Calculated properties

crystal  symmetry  system  method  remark  substitution energy [eV]
MgIn₂SnAs₄  I4̄2m, #121  Zn replacing Mg, 1-in-4 replacement  HSE06  doubtful: it includes the strain energy of another functional's geometry  0.61
Cd₃ZnO₄  Pmn2₁, #31  Au replacing Zn, 1-in-4 replacement  r2SCAN  doubtful: it includes the strain energy of another functional's geometry  4.52
ScMn₆Sn₆  P6/mmm, #191  In replacing Sn (site 3 of 3), 1-in-18 replacement  PBEsol  -  0.64
La₂Zn₄SnGe₃  C222, #21  Si replacing Ge (4-fold site), 1-in-9 replacement  r2SCAN  doubtful: it includes the strain energy of another functional's geometry  0.31
sulvanite-type Cu₃VTe₄  -  W replacing vanadium, 1-in-4 replacement  SevenNet-l3i5 (machine-learned potential)  -  1.45
Ba₂BiNbO₆  C2/c, #15  Mg replacing Bi, 1-in-4 replacement  MACE-MPA-0+D3(BJ) (machine-learned potential)  -  -3.03
Zn₃Al  P4/mmm, #123  Ag replacing Zn (next to 4 Al and 8 Zn), 1-in-24 replacement  HSE06  doubtful  -0.14
FeAl₃Si₂  Pbcn, #60  Co replacing Fe, 1-in-4 replacement  r2SCAN  -  -0.33
Pb₂CdSnSe₄  P2/m, #10  Cu replacing Cd, 1-in-4 replacement  PBEsol  doubtful  1.08
Ag₃PSe₄  Pmn2₁, #31  Cr replacing Ag (site 2 of 2), 1-in-12 replacement  PBEsol  -  0.74
W₃MoSe₄Te₄  P6̄m2, #187  Ta replacing Mo, 1-in-4 replacement  optB88-vdW  doubtful: it includes the strain energy of another functional's geometry  -0.70
moncheite (PtTe₂)  -  Ta replacing Pt, 1-in-9 replacement  WC  doubtful: it includes the strain energy of another functional's geometry  1.43